{"compound": "tetragonal Y2Ni4AlGe3", "space_group": "P-4m2, #115", "system": "under uniaxial strain of -1.5% in the [100] direction", "method": "HSE06", "volume [Å^3/atom]": 15.7}